DFT results

At the r²SCAN level, Ca2 Mn1 Pt1 Si1 (Cmcm) shows a highest magnetic moment on any atom of 3.68 μB, a magnetization of 0.00 T, a magnitude of the spin polarization at the Fermi level of 0.0 % and a ferromagnetic stabilization energy relative to the lowest competing magnetic order of -241 meV per magnetic atom.
At the PBE level, Li3CoAl (P4mm) shows a highest magnetic moment on any atom of 0.34 μB, a magnetization of 0.02 T, a magnitude of the spin polarization at the Fermi level of 0.0 % and a ferromagnetic stabilization energy relative to the lowest competing magnetic order of 0.0 meV per magnetic atom.